## Na2InSn [F-43m]
DFT (r2SCAN) results
enthalpy of formation: -0.18 eV atom⁻¹

## BiNbSe4 [P-6m2]
PBE+D3(BJ) results
enthalpy of formation: -0.35 eV atom⁻¹

## AuBiNF [P3m1]
rev-vdW-DF2 results
enthalpy of formation: -0.01 eV atom⁻¹

## rhombohedral Cr2S3 [R-3]
DFT (PBE) results
remark: not the ground state
enthalpy of formation: -0.72 eV atom⁻¹
lab value: Cr2S3 (phase not stated): formation enthalpy = -110 kcal/mol (298 K)